DFT results

Task: estimate the DD-PBE0 result for amorphous gallium zinc oxide (2:1 Ga:Zn) with one O replaced by F (at an O site originally bonded to Ga at 1.82 Å, Ga at 1.84 Å, Zn at 1.95 Å) (remark: a learned potential made the glass; not checked against measurements; one site in one model; a lower form exists; includes a lasting rearrangement of the glass).
Answer: Fermi level, counted upwards from the conduction band minimum, at which the ion takes two electrons and parts into a neutral O vacancy and a distant ion (charge +1) -0.78 eV

Q: What does HSE06 give for F on O's site in amorphous In-Ga-Zn oxide (In:Ga:Zn = 2:3:1) (at an O site originally bonded to Ga at 1.83 Å, In at 2.01 Å, In at 2.33 Å) (remark: a learned potential made the glass; not checked against measurements; one site in one model)?
A: The Fermi level, counted upwards from the conduction band minimum, at which the ion takes two electrons and parts into a neutral O vacancy and a distant ion (charge +1) is -0.16 eV.

Q: What does HSE06 give for amorphous gallium zinc oxide (1:2 Ga:Zn) with one O replaced by F (at an O site originally bonded to Ga at 1.82 Å, Zn at 1.92 Å, Zn at 1.99 Å) (remark: a learned potential made the glass; not checked against measurements; one site in one model)?
A: The Fermi level, counted upwards from the conduction band minimum, at which the ion takes two electrons and parts into a neutral O vacancy and a distant ion (charge +1) is 0.28 eV.

Task: estimate the HSE06 result for F occupying the oxygen site in amorphous 2:1:1 In-Ga-Zn oxide (at an O site originally bonded to Ga at 1.83 Å, Ga at 1.88 Å, In at 2.12 Å) (remark: a learned potential made the glass; not checked against measurements; one site in one model).
Answer: Fermi level, counted upwards from the conduction band minimum, at which the ion takes two electrons and parts into a neutral O vacancy and a distant ion (charge +1) 0.63 eV

Task: estimate the HSE06 result for F on O's site in amorphous In-Zn oxide (In:Zn = 1:5) (mean over sites) (remark: a learned potential made the glass; not checked against measurements; the sites that gave a value needn't be typical; some of the neutral vacancies are shallow in r2SCAN, and may ionise in a larger cell).
Answer: Fermi level, counted upwards from the conduction band minimum, at which the ion takes two electrons and parts into a neutral O vacancy and a distant ion (charge +1) 0.83 eV

Task: estimate the HSE06 result for F_O in low-density a-InGaZnO4 (5.24 g/cm³) (at an O site originally bonded to Ga at 1.86 Å, Ga at 1.88 Å, Zn at 2.04 Å) (remark: a learned potential made the glass; not checked against measurements; one site in one model; a lower form exists).
Answer: Fermi level, counted upwards from the conduction band minimum, at which the ion takes two electrons and parts into a neutral O vacancy and a distant ion (charge +1) 0.63 eV

Task: estimate the HSE06 (relaxed in HSE06) result for Cl on O's site in amorphous In-Ga-Zn oxide (In:Ga:Zn = 5:1:3) (at an O site originally bonded to Zn at 1.99 Å, In at 2.05 Å, In at 2.09 Å) (remark: a learned potential made the glass; not checked against measurements; one site in one model; includes a lasting rearrangement of the glass).
Answer: Fermi level, counted upwards from the conduction band minimum, at which the ion takes two electrons and parts into a neutral O vacancy and a distant ion (charge +1) 0.80 eV

Q: What does DD-PBE0 give for F on O's site in amorphous In-Ga oxide (In:Ga = 1:2) (at an O site originally bonded to Ga at 1.83 Å, In at 2.06 Å, In at 2.15 Å) (remark: a learned potential made the glass; not checked against measurements; one site in one model; it settled at another place or with other bonds; includes a lasting rearrangement of the glass)?
A: The Fermi level, counted upwards from the conduction band minimum, at which the ion takes two electrons and parts into a neutral O vacancy and a distant ion (charge +1) is -0.29 eV.

Task: estimate the DD-PBE0 result for F on O's site in amorphous In-Ga-Zn oxide (In:Ga:Zn = 1:4:1) (at an O site originally bonded to Ga at 1.81 Å, Ga at 1.93 Å, Ga at 1.94 Å) (remark: a learned potential made the glass; not checked against measurements; one site in one model).
Answer: Fermi level, counted upwards from the conduction band minimum, at which the ion takes two electrons and parts into a neutral O vacancy and a distant ion (charge +1) -0.25 eV

Q: What does DD-PBE0 give for amorphous gallium zinc oxide (5:1 Ga:Zn) with one O replaced by F (at an O site originally bonded to Ga at 1.83 Å, Ga at 1.84 Å, Ga at 1.92 Å) (remark: a learned potential made the glass; not checked against measurements; one site in one model; includes a lasting rearrangement of the glass)?
A: The Fermi level, counted upwards from the conduction band minimum, at which the ion takes two electrons and parts into a neutral O vacancy and a distant ion (charge +1) is -1.21 eV.

Q: What does HISS give for F on O's site in amorphous In-Ga-Zn oxide (In:Ga:Zn = 1:1:4) (at an O site originally bonded to Ga at 1.82 Å, Zn at 1.89 Å, Zn at 1.92 Å) (remark: a learned potential made the glass; not checked against measurements; one site in one model)?
A: The Fermi level, counted upwards from the conduction band minimum, at which the ion takes two electrons and parts into a neutral O vacancy and a distant ion (charge +1) is 0.22 eV.

Q: What does HISS give for Cl on O's site in amorphous In-Zn oxide (In:Zn = 1:3) (at an O site originally bonded to Zn at 1.92 Å, Zn at 1.96 Å, Zn at 1.99 Å, Zn at 2.02 Å) (remark: a learned potential made the glass; not checked against measurements; one site in one model)?
A: The Fermi level, counted upwards from the conduction band minimum, at which the ion takes two electrons and parts into a neutral O vacancy and a distant ion (charge +1) is 1.14 eV.

Q: What does HSE06 (relaxed in HSE06) give for F occupying the oxygen site in amorphous 2:1:3 In-Ga-Zn oxide (at an O site originally bonded to Ga at 1.78 Å, Zn at 1.88 Å, Zn at 1.97 Å) (remark: a learned potential made the glass; not checked against measurements; one site in one model)?
A: The Fermi level, counted upwards from the conduction band minimum, at which the ion takes two electrons and parts into a neutral O vacancy and a distant ion (charge +1) is 0.60 eV.

Q: What does r2SCAN give for amorphous gallium zinc oxide (1:5 Ga:Zn) with one O replaced by F (at an O site originally bonded to Ga at 1.82 Å, Zn at 1.96 Å, Zn at 2.02 Å, Zn at 2.38 Å) (remark: a learned potential made the glass; not checked against measurements; one site in one model)?
A: The Fermi level, counted upwards from the conduction band minimum, at which the ion takes two electrons and parts into a neutral O vacancy and a distant ion (charge +1) is 0.40 eV.

Q: What does HSE06 give for F occupying the oxygen site in amorphous 3:2:1 In-Ga-Zn oxide (at an O site originally bonded to Ga at 2.00 Å, In at 2.15 Å, In at 2.17 Å, In at 2.23 Å) (remark: a learned potential made the glass; not checked against measurements; one site in one model)?
A: The Fermi level, counted upwards from the conduction band minimum, at which the ion takes two electrons and parts into a neutral O vacancy and a distant ion (charge +1) is 0.91 eV.

Q: What does HSE06 (relaxed in HSE06) give for F on O's site in amorphous Ga2O3 (at an O site originally bonded to Ga at 1.81 Å, Ga at 1.89 Å, Ga at 1.90 Å) (remark: a learned potential made the glass; not checked against measurements; one site in one model)?
A: The Fermi level, counted upwards from the conduction band minimum, at which the ion takes two electrons and parts into a neutral O vacancy and a distant ion (charge +1) is -0.16 eV.

Q: What does HSE06 give for amorphous indium gallium oxide (2:1 In:Ga) with one O replaced by Cl (at an O site originally bonded to Ga at 1.85 Å, In at 2.17 Å, In at 2.18 Å, Ga at 2.23 Å) (remark: a learned potential made the glass; not checked against measurements; one site in one model)?
A: The Fermi level, counted upwards from the conduction band minimum, at which the ion takes two electrons and parts into a neutral O vacancy and a distant ion (charge +1) is 0.52 eV.